(0001) Co3Si surface (P63/mmc, hexagonal), film 3.9 angstroms in thickness | optB88-vdW (remark: doubtful: it includes the strain energy of another functional's geometry) | surface energy: 2.26 J m-2
rutile GeO2 (P42/mnm), (100) surface, 11.2 Å film | rigid-ion Morse (force field) | surface energy: 2.10 J m-2
FeB-type YNi (Pnma), (001) surface, 5.5 Å film | PBEsol (remark: doubtful: it includes the strain energy of another functional's geometry) | surface energy: 1.32 J m-2
(010) FeNiB2 surface (P21/m, monoclinic), film 6.0 angstroms in thickness | PBEsol (remark: doubtful) | surface energy: 3.30 J m-2
(001) pyrite-type PtP2 surface, film 5.7 angstroms in thickness | SCAN (remark: doubtful: it includes the strain energy of another functional's geometry) | surface energy: 1.46 J m-2
(11-20) LiCuCl2 surface (P3m1, trigonal), film 5.8 angstroms in thickness | PBE+D3 (remark: doubtful: it includes the strain energy of another functional's geometry) | surface energy: 0.26 J m-2
(110) CoNi3B2 surface (Fmm2, orthorhombic), film 3.6 angstroms in thickness | PET-OMat-S (machine-learned potential) | surface energy: 2.25 J m-2
TiSiGe (Fdd2), (100) surface, 6.1 Å film | PBE (remark: doubtful: it includes the strain energy of another functional's geometry) | surface energy: 1.78 J m-2
WGeSi (C2/m), (001) surface, 6.0 Å film | PBE (remark: doubtful: it includes the strain energy of another functional's geometry) | surface energy: 1.33 J m-2
(100) ordered Ga0.2Al0.8Sb surface (Imm2, orthorhombic), film 8.7 angstroms in thickness | PBEsol | surface energy: 0.62 J m-2
FeB-type TiSi (Pnma), (001) surface, 9.9 Å film | PBE (remark: doubtful: it includes the strain energy of another functional's geometry) | surface energy: 2.42 J m-2
(11-20) Sc2Al surface (P63/mmc, hexagonal), film 4.9 angstroms in thickness | PBE | surface energy: 1.21 J m-2
(11-20) TiHfCN surface (R3m, rhombohedral), film 6.3 angstroms in thickness | PBE (remark: doubtful: it includes the strain energy of another functional's geometry) | surface energy: 3.19 J m-2
(100) CaAgCoAs2 surface (I-4m2, tetragonal), film 4.1 angstroms in thickness | PW91 (remark: doubtful: it includes the strain energy of another functional's geometry) | surface energy: 0.46 J m-2
GaPN2O (Cm), (010) surface, 13.2 Å film | MACE-MPA-0 (machine-learned potential) | surface energy: 1.62 J m-2
(010) WIrO4 surface (Cmmm, orthorhombic), film 6.6 angstroms in thickness | MACE-MPA-0 (machine-learned potential) | surface energy: 0.79 J m-2
(111) Cu3Au-type HfRh3 surface, film 4.5 angstroms in thickness | r2SCAN (remark: doubtful: it includes the strain energy of another functional's geometry) | surface energy: 2.22 J m-2
(11-20) CdSiP2 surface (R3m, rhombohedral), film 5.9 angstroms in thickness | SevenNet-0 (machine-learned potential) | surface energy: 0.21 J m-2
wurtzite CdTe (P63mc), (10-10) surface, 12.1 Å film | r²SCAN+D4 | surface energy: 0.31 J m-2
WMoSi4 (Cmme), (110) surface, 3.9 Å film | PBE | surface energy: 2.42 J m-2
Si5C3Ge2 (C2), (100) surface, 3.8 Å film | PBE (remark: doubtful: it includes the strain energy of another functional's geometry) | surface energy: 1.45 J m-2
(010) CoAg2Cu surface (C2/m, monoclinic), film 5.4 angstroms in thickness | SevenNet-0 (machine-learned potential) | surface energy: 1.15 J m-2
(110) CuAl surface (P4/mmm, tetragonal), film 4.1 angstroms in thickness | RPBE+D3 (remark: doubtful: it includes the strain energy of another functional's geometry) | surface energy: 1.61 J m-2
Fe2B (I4/mcm), (101) surface, 4.8 Å film | LDA (remark: doubtful: it includes the strain energy of another functional's geometry) | surface energy: 3.40 J m-2
(11-20) ZnPbNP surface (P3m1, trigonal), film 3.8 angstroms in thickness | PBEsol | surface energy: 0.48 J m-2
fluorite-type CoSi2 (Fm-3m), (111) surface, 12.2 Å film | LDA | surface energy: 1.81 J m-2
(100) D022 NbAl3 surface, film 5.8 angstroms in thickness | rVV10+SOC (remark: doubtful: it includes the strain energy of another functional's geometry) | surface energy: 2.12 J m-2
HfMoN2 (P-6m2), (11-20) surface, 4.4 Å film | PBE (remark: doubtful: it includes the strain energy of another functional's geometry) | surface energy: 2.38 J m-2
(001) YB12 surface (Fm-3m, cubic), film 3.7 angstroms in thickness | LDA (remark: doubtful: it includes the strain energy of another functional's geometry) | surface energy: 3.87 J m-2
(11-20) wurtzite GaAs surface (P63mc, hexagonal), film 6.1 angstroms in thickness | PBE+D3(BJ) (remark: doubtful: it includes the strain energy of another functional's geometry) | surface energy: 0.77 J m-2; vs experiment: GaAs (F-43m): surface energy 0.73 J/m² (single crystal, (110) face, indentation bend fracture)
(11-20) WCo surface (P-6m2, hexagonal), film 8.1 angstroms in thickness | PBEsol | surface energy: 3.01 J m-2
(100) IrNiSi2 surface (Pmn21, orthorhombic), film 7.0 angstroms in thickness | PBE | surface energy: 1.98 J m-2